A vacancy–Si defect pair (V_Ga–Si_Ga) in gallium mononitride (charge +1, spin 3/2, about C1 symmetry, nucleus: Ga with 4 N at 1.92 to 1.98 Å, 4.75 Å from the atom with the most spin) was studied in DD-PBE0 on HSE06 geometries (remark: a state with opposed spins is lower; the ground state is unsure), where its ⁶⁹Ga quadrupole coupling constant equals -15.3 MHz and its ∫(ρ↑ − ρ↓) dV over the atom's Voronoi cell equals -0.006 electrons.